formula	space group	case	theory	remark	result
Si–C bond cleavage by aqueous F⁻ in the low-k organosilicate cluster model Si(OH)F2-CH3	-	3 extra explicit H2O, [etchant] = 1 M, associative pathway	LC-ωPBE-D3(BJ)/SMD//B3LYP-D4	this method missed its lab check	ΔG of the reactant complex vs. separated reactants (25 °C) 25.6 kJ/mol; Gibbs energy of activation Δ‡G for TS1 measured from the isolated reactants (formation of the Si-F bond, 25 °C) 32.4 kJ/mol; ΔG(INT) vs. separated reactants (adduct, 25 °C) 22.3 kJ/mol; Gibbs energy of the second transition state relative to the separated reactants (Si-O forms, Si-C breaks and H transfer, 25 °C) 159.3 kJ/mol; relative Gibbs energy of the post-reaction complex (25 °C, separated reactants as zero) -79.4 kJ/mol
surface reaction CHCC_ads → CH_ads + C2_ads over Co(0001)	-	-	RPBE//rev-vdW-DF2	-	activation energy from the adsorbed reactant 1.09 eV
CH3OH adsorbed on Ir(111)	-	-	rev-vdW-DF2	-	minimum adsorbate–surface O–Ir distance 2.25 angstrom; C–H bond length in the adsorbate 1.10 angstrom; C–O bond length in the adsorbate 1.45 angstrom; O–H bond length in the adsorbate 0.98 angstrom
α-cristobalite SiO2(101) with 4.9 Q³ silanols/nm²	-	surface O atom (bonded to H and Si, and to Hf of the adsorbate; level with the adsorbate-free surface's top heavy atom) beside the adsorbed product of the step O-HfCl3* + iPrOH → O-HfCl2(OiPr)* + HCl (earlier: HfCl4 binds at O-H and loses Cl as HCl), surface concentration Γ = 0.61 nm⁻²	HSE06 ΔSCF on r2SCAN+rVV10 geometries	its lab check passed, but had no case like this; the product may have lower forms	oxygen 1s ionisation energy referred to the adsorbate-free surface's vacuum level after calibration against a single measured line 539.26 eV; O 1s core-level shift with respect to the substrate line 1.30 eV
delta-YH2	Fm-3m	r2SCAN structure	HSE06 + Boltzmann transport with a constant mean free path	the same calculation in r2SCAN missed its lab check	ordinary Hall effect (OHE) coefficient at 295 K (weak field, negative for electrons) 0.125 ×10⁻¹⁰ m³/C
(2×2)-O/Ru(0001) (0.25 ML, hcp hollow)	-	Si atom (in H4NSi3; bonded to H and N, and to O and 2 Ru of the surface; one of 2 alike) of reacted trisilylamine (split into H4NSi3 (on O and Ru) and 5 × H (on Ru)), surface concentration Γ = 0.99 nm⁻²	RPBE ΔSCF on r2SCAN+rVV10 geometries	its lab check passed, but had no case like this; other products may be lower	Si 2p3/2 core-level binding energy (CLBE, Fermi-level reference, aligned to one measured peak) 100.94 eV
alpha-Al2O3	R-3c	Bi on Al's site, neutral, 1e20 defects/cm³	r2SCAN + T-matrix and Boltzmann transport	this method missed its lab check	mean defect scattering rate of 2 THz phonons 10 ns⁻¹; mean defect scattering rate of 3 THz phonons 490 ns⁻¹; mean defect scattering rate of 4 THz phonons 230 ns⁻¹; mean defect scattering rate of 6 THz phonons 120 ns⁻¹; mean defect scattering rate of 8 THz phonons 150 ns⁻¹; mean defect scattering rate of 12 THz phonons 220 ns⁻¹
Sb adsorbed on free-standing single-layer GaS	-	-	dielectric-dependent range-separated hybrid r2SCAN	the defect holds the carrier little better than the perfect sheet does; such values missed their lab check	trap level E_t − E_v (+1/+2) -0.10 eV; trap depth E_c − E_t (+1/+2) 4.39 eV; ε(+2/+1) vs. vacuum -7.44 eV
single gas-phase pair of neutral Ar atoms	-	energetically most favorable electronic state identified	scalar-relativistic r2SCAN	-	highest occupied molecular orbital energy at a separation of 1 Å -2.10 eV; highest occupied molecular orbital energy at a separation of 1.1 Å -2.67 eV; highest occupied molecular orbital energy at a separation of 1.2 Å -2.66 eV; highest occupied molecular orbital energy at a separation of 1.3 Å -2.40 eV; highest occupied molecular orbital energy at a separation of 1.4 Å -2.47 eV; highest occupied molecular orbital energy at a separation of 1.5 Å -2.32 eV
bond scission in adsorbed SiBrCl yielding SiBr* + Cl* on the Si/Ti-terminated (131) plane of the C54 polymorph of TiSi2 (Miller indices for a < b < c)	-	-	harmonic transition-state theory on rev-vdW-DF2	this method missed its lab check on barriers; a lower minimum than the products' lies just after the saddle	log10(k_rev/s⁻¹) at 300 °C, per site at unit coverages 13.1
Ca-doped polar orthorhombic (Pca2_1) ZrO2 with Ca on 3.12% of cation sites, compensating vacancies on 1.56% and uncompensated vacancies on 1.56% of the O sites	-	zero external stress, random alloy modelled by one Zr31CaO62 SQS	r2SCAN+rVV10	not checked against measurements	mean strain-clamped static permittivity, electronic plus ionic 25.5; ⟨ε_∞⟩ 5.18; κ along the long axis a (static, fixed strain) 21.4; ε_b at fixed strain (static) 26.4; clamped static relative permittivity along the polar axis c 28.7
baddeleyite-type hafnia	-	Ag_{i} diffusion, path: the lowest for long-range travel within one plane, charge +2	r2SCAN	a rival form or path lies close; the supercell may bias an open shell's anisotropy; not checked against measurements	ΔP_min, lowest principal value of the transition-state elastic dipole tensor less the orientational average of the ground-state one (P > 0 for expansion) -1.8 eV; intermediate principal value of the saddle-point elastic dipole tensor relative to the orientation-averaged ground state (positive = expansive) 13.1 eV; maximum eigenvalue of the elastic dipole difference P_saddle − ⟨P_gs⟩, with ⟨ ⟩ the average over orientations (positive = expansive) 19.3 eV
HfO2:Y,Sc (P21/c monoclinic), Y on 6.25% and Sc on 6.25% of cation sites, compensating vacancies on 3.12% of O sites	-	zero external stress, random alloy modelled by one Hf28Y2Sc2O62 SQS	r2SCAN+rVV10	-	Bader charge of Y (average) 2.25 e; Bader charge of Hf (average) 2.72 e; Bader charge of Sc (average) 2.11 e; Bader charge of O (average) -1.37 e
O at the coincidence boundary between Mo (110) and Ti (0001)	-	one solute atom per 1.05 nm², with Ti strained 1.4% and -0.6% to fit a 15:14 surface-cell match at 0.4° rotation	RPBE	the same calculation in r2SCAN missed its lab check; an idealized interface, with no sites tried inside the Ti; the partner has distorted; a lower, rearranged form isn't counted; the host has moments that may be an artifact	Rice-Wang ΔW_sep per solute, solute retained on the cleaved Mo surface (< 0 embrittling) 0.20 eV
aqueous cleavage of the Si-O bond of Si(OSi(OH)3)2F-OSi(OH)3 (a cluster model of SiO2) by H3PO4	-	3 extra explicit H2O, [etchant] = 1 M, associative pathway	ωB97M-V/C-PCM//B3LYP-D4	this method missed its lab check; the change with temperature is unreliable	log10 of the Eyring rate constant per bond (s⁻¹) at 80 °C and 1 M etchant -1.3; log10 of the Eyring rate constant per bond (s⁻¹) at 160 °C and 1 M etchant -1.0
ZnInGaO4	R3m	vacancy on O's site, ordered model, (1 Zn + 3 In)-coordinated O site, neutral	r2SCAN + T-matrix	not checked against measurements; the real, disordered material conducts heat much less well; a lower structure may have been missed; this charge state may not be the stable one	resonance frequency for phonon scattering 1.6 THz